DFT results

[r²SCAN+rVV10] a free-standing (100) film of 6 cation layers cut from θ (C2/m) Al2O3, indexed on a 11.8 × 2.9 × 5.6 Å cell, 2×1 cell, with 2 × (O replaced by 2 F) on each face per 33 Å² cell (remark: not checked against measurements; the k-mesh can miss a band edge): electron affinity (from the bulk band edge, mean of both faces) = 3.34 eV
[ωB97M-V//ωB97X-D3(BJ)] gaseous Hf(NEt2)⁺, cation of: (diethylamido)hafnium: ground-state spin multiplicity = 1
[r²SCAN+rVV10] Si(001)-(2×1) with SB steps having rebonded edges and H passivation away from the reaction site, reaction BH3(g) → BH2* + H* (dissociative adsorption) at two neighbouring rebonded atoms at a step's foot (bare Ge and bare Ge), 4.73 nm² slab cell: zero-point correction to the reaction energy (from the separated reactants to the product) = 0.07 eV
[r²SCAN+rVV10] Si(100)-(2×1), with one H on each dimer atom, etch step (*Ge)2(*GeH)SiF + HF(g) + H2O(g) → (*Ge)(*GeH)SiF2 + *GeH + H2O(g) (HF breaking the Si-Ge back bond, with H2O as the proton's relay; Ge in place of three of the site's Si neighbours), 1.18 nm² cell: length of the new Si-F bond in the product = 1.60 Å, length of the new Ge-H bond in the product = 1.54 Å